DFT results

Zn3SiS (P3m1, #156) | MACE-MPA-0 (machine-learned potential) | elastic stiffness constant C11: 104.7 GPa | elastic stiffness constant C12: 53.33 GPa | elastic stiffness constant C13: 29.86 GPa | elastic stiffness constant C33: 74.33 GPa | elastic stiffness constant C44: -8.27 GPa
AgCuIn4 (I422, #97) | PET-OMat-S (machine-learned potential) | elastic stiffness constant C11: 64.35 GPa | elastic stiffness constant C12: 41.78 GPa | elastic stiffness constant C13: 49.37 GPa | elastic stiffness constant C33: 68.70 GPa | elastic stiffness constant C44: -3.92 GPa
TaNbP2 (P-6, #174) | PET-MAD-S 1.6 (machine-learned potential) | elastic stiffness constant C11: 141.0 GPa | elastic stiffness constant C12: 155.0 GPa | elastic stiffness constant C13: 98.08 GPa | elastic stiffness constant C33: 191.6 GPa | elastic stiffness constant C44: 65.89 GPa
AuTlTe2 (I-4m2) | PET-MAD-S 1.6 (machine-learned potential) | elastic stiffness constant C11: 25.64 GPa | elastic stiffness constant C12: 32.38 GPa | elastic stiffness constant C13: 31.30 GPa | elastic stiffness constant C33: 48.77 GPa | elastic stiffness constant C44: 12.82 GPa
Pb2HfTiO6 (Fm-3m, #225) | GGA-PBE | elastic stiffness constant C11: 298.9 GPa | elastic stiffness constant C12: 105.3 GPa | harmonic average of the effective mass of holes over crystal directions: 0.447 m_0
NaClF2 (R-3m) | PET-MAD-S 1.6 (machine-learned potential) (remark: doubtful: the cell is unstable against strain in DFT) | elastic stiffness constant C11: -34.62 GPa | elastic stiffness constant C12: 69.62 GPa | elastic stiffness constant C13: 23.00 GPa | elastic stiffness constant C33: 134.5 GPa | elastic stiffness constant C44: -33.96 GPa
Ag2PdAl (F-43m) | PET-MAD-S 1.6 (machine-learned potential) | elastic stiffness constant C11: 114.6 GPa | elastic stiffness constant C12: 114.4 GPa | elastic stiffness constant C44: 45.70 GPa
CsCl-type PdMg (Pm-3m) | EAM (force field) | elastic stiffness constant C11: 93.05 GPa | elastic stiffness constant C12: 102.1 GPa | elastic stiffness constant C44: 72.27 GPa
Pd4GeSi3 (R3, #146) | PET-OMat-S (machine-learned potential) | elastic stiffness constant C11: 179.2 GPa | elastic stiffness constant C12: 112.4 GPa | elastic stiffness constant C13: 113.2 GPa | elastic stiffness constant C33: 147.6 GPa | elastic stiffness constant C44: 0.05 GPa
Sc2O2S (I4/mmm, #139) | MACE-MPA-0 (machine-learned potential) (remark: doubtful: the cell is unstable against strain in DFT) | elastic stiffness constant C11: 234.7 GPa | elastic stiffness constant C12: 48.85 GPa | elastic stiffness constant C13: 32.63 GPa | elastic stiffness constant C33: 182.9 GPa | elastic stiffness constant C44: -9.26 GPa
TiO2 (P42/nmc) | GGA-PBE (remark: doubtful: the cell is unstable against strain in DFT) | elastic stiffness constant C11: 201.7 GPa | elastic stiffness constant C12: 366.7 GPa | elastic stiffness constant C13: 67.69 GPa | elastic stiffness constant C33: 151.4 GPa | elastic stiffness constant C44: -136.1 GPa
face-centered cubic Mo | PET-MAD-S 1.6 (machine-learned potential) (remark: doubtful: the cell is unstable against strain in DFT) | elastic stiffness constant C11: 76.72 GPa | elastic stiffness constant C12: 206.1 GPa | elastic stiffness constant C44: -39.91 GPa
LaScO3 (P3m1) | GGA-PBEsol (remark: doubtful: the cell is unstable against strain in DFT) | elastic stiffness constant C11: 202.2 GPa | elastic stiffness constant C12: 157.7 GPa | elastic stiffness constant C13: 83.67 GPa | elastic stiffness constant C33: 142.2 GPa | elastic stiffness constant C44: 66.85 GPa
ilmenite AgSbO3 (R-3, #148) | CHGNet 0.3.0 (machine-learned potential) (remark: doubtful: the cell is unstable against strain in DFT) | elastic stiffness constant C11: 124.1 GPa | elastic stiffness constant C12: 73.41 GPa | elastic stiffness constant C13: 49.57 GPa | elastic stiffness constant C33: 91.29 GPa | elastic stiffness constant C44: -4.84 GPa
KCu2BN2 (I4/mmm, #139) | PET-OMAD-S (machine-learned potential) | elastic stiffness constant C11: 86.27 GPa | elastic stiffness constant C12: 127.5 GPa | elastic stiffness constant C13: 83.31 GPa | elastic stiffness constant C33: 200.7 GPa | elastic stiffness constant C44: 32.05 GPa
CsAg3O2 (P-3m1, #164) | SevenNet-l3i5 (machine-learned potential) | elastic stiffness constant C11: 32.20 GPa | elastic stiffness constant C12: 24.42 GPa | elastic stiffness constant C13: 11.58 GPa | elastic stiffness constant C33: 18.15 GPa | elastic stiffness constant C44: 2.01 GPa